Computed values

crystal  space group  functional  remark  mean distance from the Pb site to its 8 nearest neighbours [Å]
PbLaFeSnO6  Pc  HSE06  not the ground state  2.709